Computed values

r2SCAN+rVV10 gives NaSbF4 (space group P21/c, #14) a magnetization M of 0.00 μB per atom. r2SCAN gives Pb6O10B3Br (space group Pbcm, #57) a magnetization M of 0.00 μB per atom. r2SCAN+rVV10 gives Ag2HgOBr2 (space group Cmc21) a magnetization M of 0.00 μB per atom. PBE predicts that SrRh2 (space group Fd-3m) has a magnetization M of 0.00 μB per atom. r2SCAN gives intermetallic UAu4Zn2 (space group I4/mmm, #139) a magnetization M of 0.00 μB per atom. r2SCAN gives intermetallic HfAgGa (space group P-6m2, #187) a magnetization M of 0.00 μB per atom. r2SCAN+rVV10 gives the potassium tantalum nitride KTaN2 (space group I-42d, #122) a magnetization M of 0.00 μB per atom. r2SCAN gives the calcium titanium oxide Ca3Ti2O7 (space group Cmc21, #36) a magnetization M of 0.00 μB per atom. r2SCAN predicts that the zirconium copper arsenide Zr2Cu4As5 (space group I4/mmm, #139) has a magnetization M of 0.00 μB per atom. r2SCAN+rVV10 predicts that intermetallic Ac2RuGa (space group Pmmn, #59) has a magnetization M of 0.00 μB per atom. r2SCAN gives the lithium calcium oxide Li2CaO2 (space group P-3m1, #164) a magnetization M of 0.00 μB per atom. r2SCAN+rVV10 predicts that ThTeO4 (space group Pca21, #29) has a magnetization M of 0.00 μB per atom. r2SCAN predicts that the manganese gallium germanide MnGaGe (space group P4/nmm, #129) has a magnetization M of 0.00 μB per atom. Measurements on it find a saturation moment per atom of 0.553 μB (Cu2Sb type). r2SCAN gives SrGeO3 (space group Pm-3m, #221) a magnetization M of 0.00 μB per atom. r2SCAN+rVV10 gives Y2CuO2Cl3 (space group P21/m) a magnetization M of 0.00 μB per atom. LDA predicts that LaSb2O4Cl (space group P4/mmm, #123) has a magnetization M of 0.00 μB per atom.